Calculated properties

With HSE, we obtain for the (010) face of monoclinic ordered Hf0.5Ti0.5Ni in P2_1/m (7.9-Å-thick slab) a calculated band gap of 0.00 eV. With vdW-DF, we obtain for the (0001) face of trigonal Ir2Rh in P-3m1 (13.2-Å-thick slab) a calculated band gap of 0.00 eV. With MS1, we obtain for the (100) face of orthorhombic ZrNiSi in Imm2 (3.9-Å-thick slab) an average DOS within approximately ±0.2 eV of the Fermi level of 1.022 states/eV per atom. With r²SCAN, we obtain for a two-dimensional structure of Pb8S4Te3Se a calculated band gap of 1.52 eV. With r2SCAN+D3(BJ), we obtain for the neutral point defect V_Cu (9-fold site) in orthorhombic YCu2Zn in Pnma (supercell size: 32 atoms) an average DOS within approximately ±0.4 eV of the Fermi level of 0.498 states/eV per atom. Calculations on the (010) face of monoclinic MnCu2Zn6 in C2/m (5.7-Å-thick slab) with GGA-PBEsol (remark: not the ground state) yield a magnetization M of 0.41 Bohr magnetons per atom. Calculations on a neutral V vacancy in TiV2Sb in P42/mmc (32-atom cell) with v2-sregTM yield an average DOS within approximately ±0.4 eV of the Fermi level of 1.157 states/eV per atom. Calculations on the (11-20) face of trigonal Ti3Pt2NiSi3 in P3m1 (4.1-Å-thick slab) with HSE yield an electron affinity χ of 3.76 eV. With r²SCAN, we obtain for the neutral point defect Hf_Te in a sheet of Hf2SiAsTe2 (54-atom supercell, referenced to the pure elements) an energy of formation of 5.04 eV. Calculations on the (010) face of monoclinic AlCu in P2_1/m (11.9-Å-thick slab) with HSE yield a WF of 4.64 eV. With MACE-MPA-0 (machine-learned potential), we obtain for Sr2As5P in Cm a G_VRH of 23.44 GPa, an E_Hill of 59.90 GPa, a maximum zone-centre phonon frequency ω_max of the modelled cell of 263.4 cm-1, a mixing energy relative to SrP3 and SrAs3 in the C2/m structure of 9.241 meV atom⁻¹, a Poisson's ratio (Voigt–Reuss–Hill average) of 0.278 and a longitudinal sound speed in the polycrystalline material of 3.972 km s⁻¹. With MS1, we obtain for the point defect Be_Ni in L12 Ni3Ge in Pm-3m (on 1 of 24 sublattice sites) an average DOS within approximately ±0.4 eV of the Fermi level of 0.533 states/eV per atom. With r2SCAN+D3(BJ)+SOC, we obtain for tetragonal Ti3Zn2Ga in P4/mmm (remark: doubtful: it includes the strain energy of another functional's geometry) a ΔHf of -0.34 eV per atom. Calculations on cubic LuAlH6 in Fm-3m with SevenNet-0 (machine-learned potential) yield a G_VRH of 22.87 GPa, an E_Hill of 59.79 GPa, a single-crystal elastic constant C11 of 125.4 GPa, a single-crystal elastic constant C12 of 14.75 GPa, a single-crystal elastic constant C44 of 11.44 GPa and a maximum zone-centre phonon frequency ω_max of the modelled cell of 2086 cm-1. With r²SCAN, we obtain for the (110) face of orthorhombic IrRh3 in Pmmm (4.4-Å-thick slab) a γ_surf of 2.32 J/m². Calculations on monoclinic ordered Sn1.5Si1.5N4 in Pm with GGA-PBEsol yield an average volume per atom of 13.2 A^3/atom.